First-principles data

CoSO4 (I-4) by r2SCAN+U => average atomic basin volume of cobalt from Bader analysis 11.9 Å³, average atomic basin volume of sulfur from Bader analysis 3.5 Å³, average atomic basin volume of oxygen from Bader analysis 17.6 Å³
Y2Ag3BiSe6 (C2/m) by r2SCAN meta-GGA => average atomic basin volume of silver from Bader analysis 20.0 Å³, average atomic basin volume of yttrium from Bader analysis 15.3 Å³, average atomic basin volume of bismuth from Bader analysis 23.2 Å³, average atomic basin volume of selenium from Bader analysis 29.9 Å³